Simulation summary

Calculations on Zr5Ru3 in P4/mmm with r2SCAN meta-GGA yield a density of states within about 0.2 eV of the Fermi level of 0.643 states/eV per atom.